Calculated properties

Calculations on Pd2AuAgSn4 (P-3m1) (+0.5% uniaxial strain along [0001]) with HSE12 yield a calculated band gap of 0.0 eV.